Task: estimate the r2SCAN molecular dynamics result for the Se recoil in tungsten diselenide (2H polytype, bonded to 3 W, 150-atom cell at 0 K, at r2SCAN+rVV10's lattice, kicked along [-1 0.04 0.96 0.42], 4° from pointing at a bonded neighbour, on a line that passes 0.2 Å from the W atom 2.5 Å ahead).
Answer: maximum kinetic energy of any atom other than the PKA at a recoil energy of 6.91 eV 3.5 eV, maximum kinetic energy of any atom other than the PKA at a recoil energy of 11.9 eV 6.6 eV, maximum kinetic energy of any atom other than the PKA at a recoil energy of 17.2 eV 10.1 eV, maximum kinetic energy of any atom other than the PKA at a recoil energy of 20.6 eV 12.5 eV, maximum kinetic energy of any atom other than the PKA at a recoil energy of 24.8 eV 15.5 eV and maximum kinetic energy of any atom other than the PKA at a recoil energy of 29.7 eV 19.0 eV